At the r2SCAN meta-GGA level, PtMg₂Ca (#63) shows a modulus of rigidity (G) of 24 GPa and a modulus of elasticity in tension of 61 GPa.
At the r2SCAN meta-GGA level, Y3Pd4 (R-3) shows a bulk elastic modulus of 99 GPa.
At the r2SCAN meta-GGA level, ZnCdCu₄Pb₂S₈ (#111) shows a calculated density of 5.36 g cm⁻³, a decomposition energy (negative if stable) of 90 meV/atom, an energy of cohesion of 3.41 eV per atom and a DOS at EF of 0.23 per eV per atom.
According to r2SCAN meta-GGA, Sn₂Ni₃Y (#189) has a bulk elastic modulus of 117 GPa.
At the r2SCAN meta-GGA level, Sc₂GeTe (#166) shows a mean atomic volume of 23.4 A^3/atom.
At the r2SCAN meta-GGA level, Cu₄Ti₃ (#139) shows a calculated density of 6.89 g cm⁻³, a decomposition energy (negative if stable) of -3 meV/atom, an energy of cohesion of 4.36 eV per atom and a DOS at EF of 0.35 per eV per atom.
At the a fit to the RPA's screening (on r2SCAN's bands) level, K₃GeTe₃ (#15) shows an inverse screening length of 1.09 Å⁻¹.
At the r2SCAN meta-GGA level, LuTaGe (P4/nmm) shows a maximum local magnetic moment of 0.17 μB, a magnetic polarization J of 0.12 T and an absolute value of the spin polarization at EF of 30 %.
According to an optimally tuned hybrid (PBE-based), Cu2BeSnTe4 (I-4) has a short-range HFX fraction αSR (tuned) of 29.6 % and a ⟨r²⟩ − ⟨r⟩² of the Wannier function used for tuning of 3.31 Å².
According to r2SCAN meta-GGA, mercury(II) tungstate (#15) has a formation enthalpy of -1.71 eV per atom. When it is measured, the formation enthalpy is -937 kJ/mol (298 K).
At the r2SCAN meta-GGA level, Ni₈YLi₃ (#160) shows a mean atomic volume of 12.7 A^3/atom.
According to DD-r2SCANH with spin-orbit coupling, Ba₂PI (#166) has a calculated band gap of 2.47 eV.
According to r2SCAN meta-GGA, Co₂MgB₂ (#139) (spin-restricted) has a calculated density of 5.65 g cm⁻³, an energy of cohesion of 4.94 eV per atom and a DOS at EF of 0.212 per eV per atom.
At the r2SCAN meta-GGA level, lanthanum hexaboride (#221) shows a bulk elastic modulus of 180 GPa. Experiment gives it a bulk modulus of 164 GPa (CaB6 type).
At the r2SCAN meta-GGA level, Sr₂Ge₂Bi (#127) shows a net magnetization of 0.00 μB per atom.
At the r2SCAN meta-GGA level, a (101)-oriented Hf₈Cr₈Ag₇LiS₃₂ surface (#42) shows a surface energy γ of 0.71 J m⁻².